Q: What does r²SCAN give for BiTi8O7 in Cmmm (remark: the magnetic order is undecided)?
A: The net moment is 0.06 μB/atom.

Task: estimate the r²SCAN result for LiYW2O8 in P2/c.
Answer: net moment 0.00 μB/atom

Q: What does r²SCANh give for BiGa$_7$Nb$_8$O$_{32}$ in Cm, no. 8?
A: The net moment is 0.00 μB/atom.

Q: What does r²SCAN give for Mo3FeB3 in Cmcm?
A: The net moment is 0.24 μB/atom.

Task: estimate the HSE result for high-temperature BaGeO$_3$.
Answer: net moment 0.00 μB/atom

Task: estimate the r²SCAN result for Bi$_{12}$Ta$_3$ReO$_{28}$ in P1, no. 1.
Answer: net moment 0.00 μB/atom

Q: What does r²SCAN give for Sm$_2$W$_3$Si$_4$ in P2$_1$/c, no. 14 (remark: 4f moments left out)?
A: The net moment is 0.00 μB/atom.

Q: What does r²SCAN+rVV10 give for BiCdS$_2$Br in C2/m, no. 12?
A: The net moment is 0.00 μB/atom.

Q: What does r²SCAN give for Pd4GeAs3 in Pm?
A: The net moment is 0.00 μB/atom.

Task: estimate the r²SCAN+rVV10 result for Al$_4$Bi$_3$As in I$\bar{4}$2m, no. 121.
Answer: net moment 0.00 μB/atom

Task: estimate the r²SCAN result for Ca2CdTe3 in Pnma.
Answer: net moment 0.00 μB/atom

Task: estimate the r²SCAN result for NbMnPd$_6$ in P4/mmm, no. 123 (remark: the magnetic order is undecided).
Answer: net moment 0.58 μB/atom

Task: estimate the r²SCAN+U result for CrF$_3$ in R$\bar{3}$c, no. 167.
Answer: net moment 0.00 μB/atom

Q: What does r²SCAN give for Ca11Pt4In9 in Cmmm?
A: The net moment is 0.00 μB/atom.

Task: estimate the r²SCAN result for ZrIrSi in Pnma, no. 62.
Answer: net moment 0.00 μB/atom

Q: What does r²SCAN give for CoBe16Sn7Ge8As32 in P-4?
A: The net moment is 0.00 μB/atom.

Q: What does r²SCAN give for Ca$_3$Bi$_2$Te$_6$ in R$\bar{3}$m, no. 166?
A: The net moment is 0.00 μB/atom.

Task: estimate the r²SCAN+rVV10 result for Bi$_3$InO$_6$ in R$\bar{3}$, no. 148.
Answer: net moment 0.00 μB/atom

Q: What does r²SCAN give for FeIr$_2$ in Immm, no. 71?
A: The net moment is 0.87 μB/atom.

Q: What does r²SCAN give for Ga16RhSn7O32 in Cm (remark: the magnetic order is undecided)?
A: The net moment is 0.02 μB/atom.

Q: What does r²SCAN give for Sc$_{24}$Al$_{40}$O$_{95}$Te in P1, no. 1?
A: The net moment is 0.00 μB/atom.

Q: What does r²SCAN+rVV10 give for In$_3$Te$_2$Se$_2$ in P$\bar{3}$m1, no. 164?
A: The net moment is 0.00 μB/atom.

Q: What does r²SCAN give for HfCuSi$_2$ in P4/nmm, no. 129?
A: The net moment is 0.00 μB/atom.

Task: estimate the LDA result for CaNiGa$_4$ in Cmcm, no. 63.
Answer: net moment 0.00 μB/atom